Simulation summary

## SnSSe (space group R3m, rhombohedral), -1.6% uniaxial strain parallel to [1$\bar{1}$00]
SevenNet-0 (machine-learned potential) results
energy relative to the unstrained structure: 0.801 meV atom⁻¹
uniaxial stress (tension positive): -0.619 GPa

## SnWO$_5$ (space group I4mm, tetragonal)
vdW-DF-cx results
E$_{form}$: -1.72 eV/atom

## iron monoantimonide (space group Cmcm, orthorhombic), -2.4% (001) biaxial strain
SevenNet-l3i5 (machine-learned potential) results
energy relative to the unstrained structure: 8.120 meV atom⁻¹
average of the two in-plane principal stresses (tension taken as positive): -3.115 GPa

## ordered GaP$_{0.5}$Sb$_{0.5}$ (space group P$\bar{4}$m2, tetragonal)
r2SCAN results
calculated energy band gap: 0.46 eV